Calculated properties

Task: estimate the TASK result for Ta3B4 (space group Immm) (remark: not checked against measurements).
Answer: ballistic conductance per area (across the (001) plane) 0.605 ×10¹⁵ S/m², ballistic conductance per area (across the (100) plane) 0.798 ×10¹⁵ S/m², ballistic conductance per area (across the (010) plane) 0.705 ×10¹⁵ S/m², ballistic conductance per area (across the (110) plane) 0.716 ×10¹⁵ S/m², ballistic conductance per area (across the (101) plane) 0.790 ×10¹⁵ S/m² and ballistic conductance per area (across the (011) plane) 0.700 ×10¹⁵ S/m²

Task: estimate the r²SCAN + SOC result for Ti2Ni-type PdMg2 (r2SCAN structure).
Answer: ballistic conductance per area (across the (001) plane) 0.440 ×10¹⁵ S/m², ballistic conductance per area (across the (110) plane) 0.446 ×10¹⁵ S/m² and ballistic conductance per area (across the (111) plane) 0.437 ×10¹⁵ S/m²

Task: estimate the r²SCAN + SOC result for Ni3Sn4 (space group C2/m) (remark: not checked against measurements).
Answer: ballistic conductance per area (across the (111) plane) 0.565 ×10¹⁵ S/m² and ballistic conductance per area (mean over all planes) 0.524 ×10¹⁵ S/m²

Task: estimate the LAK result for CaAg2 (space group Imma) (remark: not checked against measurements).
Answer: ballistic conductance per area (across the (001) plane) 0.479 ×10¹⁵ S/m², ballistic conductance per area (across the (100) plane) 0.549 ×10¹⁵ S/m², ballistic conductance per area (across the (010) plane) 0.414 ×10¹⁵ S/m², ballistic conductance per area (across the (110) plane) 0.544 ×10¹⁵ S/m², ballistic conductance per area (across the (101) plane) 0.543 ×10¹⁵ S/m² and ballistic conductance per area (across the (011) plane) 0.446 ×10¹⁵ S/m²